Task: estimate the DFT (r2SCAN) result for α-MoSi2 (I4/mmm).
Answer: formation energy -0.5 eV atom⁻¹
When it is measured, the formation enthalpy is -131.9 kJ/mol (tetragonal).

Task: estimate the DFT (r2SCAN) result for YNi5Si3 (Pnma).
Answer: formation energy -0.7 eV atom⁻¹